{"formula": "orthorhombic CuSiON", "sg": "No. 64", "xc": "HSE06", "enthalpy of formation [eV atom⁻¹]": -1.4}
{"formula": "Chevrel phase LiMo6Se8", "sg": "R-3", "xc": "r2SCAN", "remark": "the magnetic order is undecided", "magnetic moment [μB per atom]": 0.0}
{"formula": "monoclinic BiScO₃", "xc": "r²SCANh", "static εr": 31}
{"formula": "CaIn2", "sg": "P63/mmc", "xc": "optB86b-vdW", "density ρ [g/cm^3]": 5.61, "energy relative to competing phases [meV/atom]": -63, "DOS at EF [per eV per atom]": 0.17}